DFT results

NaSr2Ni2N3 (I4/mmm, No. 139) by DFT-r2SCAN → crystal density 4.33 g/cm^3, E_hull (compound itself excluded from the hull) 86 meV/atom, E_coh 3.98 eV/atom
Hf3BN (P21/m, No. 11) by DFT-PBEsol → crystal density 13.14 g/cm^3, DOS at EF 0.54 per eV per atom
AgO (P63/mmc, No. 194) by DFT-PBE → crystal density 7.39 g/cm^3, E_hull (compound itself excluded from the hull) 467 meV/atom, E_coh 2.46 eV/atom, DOS at EF 0.60 per eV per atom [lab value: AgO (P21/c): density 7.44 g/cm³ (298 K)]
Ba2Ge (Pnma, No. 62) by DFT-r2SCAN → crystal density 4.92 g/cm^3, E_hull (compound itself excluded from the hull) -67 meV/atom, E_coh 3.29 eV/atom
Ag3I2Br (P-3m1) by r2SCAN+rVV10 → crystal density 6.88 g/cm^3, E_hull (compound itself excluded from the hull) 13 meV/atom, E_coh 2.63 eV/atom
CaBe2N2 (P-3m1, No. 164) by DFT-r2SCAN → crystal density 3.14 g/cm^3, E_coh 5.03 eV/atom
CaSiF6 (R-3, No. 148) by DFT-r2SCAN → crystal density 2.80 g/cm^3, E_hull (compound itself excluded from the hull) -65 meV/atom, E_coh 5.27 eV/atom [lab value: CaSiF6 (phase not stated): density 2.662 g/cm³ (290.7 K)]
TmNiBeB (P212121, No. 19) by DFT-PBE → crystal density 8.35 g/cm^3, E_hull (compound itself excluded from the hull) 146 meV/atom, DOS at EF 0.22 per eV per atom
CoVO4 (Imma, No. 74), spin-paired calculation by r2SCAN+U → crystal density 4.66 g/cm^3
Cu2AlBSe4 (I-4) by DFT-r2SCAN → crystal density 5.20 g/cm^3, E_hull (compound itself excluded from the hull) 35 meV/atom, E_coh 3.92 eV/atom
ZrNF (P-3m1, No. 164) by r2SCAN+rVV10 → crystal density 4.73 g/cm^3, E_hull (compound itself excluded from the hull) 146 meV/atom, E_coh 6.63 eV/atom
LiFe2TiO6 (P1, No. 1) by r2SCAN+U → crystal density 4.40 g/cm^3, E_hull (compound itself excluded from the hull) 71 meV/atom